Computed values

* boron phosphide (P-6m2, #187): HSE06@PBE computed energy gap 1.04 eV [observed: BP (F-43m): band gap 2.1 eV]
* BiIn3O6 (R3, #146): r2SCANh computed energy gap 2.81 eV
* Nb4TaC2N3 (P-6m2): HSE06 computed energy gap 0.00 eV
* Rh2NiAgAl12 (I4/mmm, #139): LDA computed energy gap 0.00 eV
* hexagonal-diamond germanium, +4.5% shear, axes [1-100] and [0001]: WC computed energy gap 0.00 eV
* GeSi3O8 (Immm, #71), +3% shear, axes [010] and [001]: GGA-PBE computed energy gap 3.42 eV
* In2CuSn (C2/m, #12), P = 1.5 GPa: PBEsol+D3(BJ) computed energy gap 0.00 eV
* GeSi2N4 (Pm, #6): HSE06@PBE computed energy gap 4.99 eV
* rhombohedral indium oxide, uniaxial [0001] strain of +3%: PBE0@PBE computed energy gap 3.30 eV [observed: unstrained In2O3 (corundum (α), R-3c): optical gap 3.7 eV]
* tin nitride (P63/m, #176), optimized under 20 GPa with P63 as input: PBE+D3(BJ) computed energy gap 1.60 eV [observed: Sn3N4 (γ, spinel, Fd-3m) at ambient pressure: band gap 1.55 eV]
* barium selenide (Fm-3m, #225), using the BaS cell parameters: HSE06@PBE computed energy gap 2.61 eV [observed: unstrained BaSe (Fm-3m): band gap 3.7 eV]
* YFeCu (Imma, #74), (001) biaxial strain, ε = -1%: GGA-PBE computed energy gap 0.00 eV
* wurtzite aluminum phosphide (P63mc, #186), +1.12% shear, axes [11-20] and [0001]: HSE06 computed energy gap 2.74 eV [observed: unstrained AlP (phase not stated): band gap 2.5 eV (rounded value)]
* MnTa (Cmmm, #65): LDA computed energy gap 0.00 eV
* Hf3N4 (I-43d): HSE06@PBE computed energy gap 2.99 eV [observed: Hf3N4 (cubic Th3P4 type, I-43d): band gap 1.8 eV (nearly direct; spectroscopy combined with theory, soft X-ray spectroscopy)]
* cesium telluride (Fm-3m, #225): HSE06 computed energy gap 2.76 eV [observed: Cs2Te (Pnma): band gap 3.3 eV]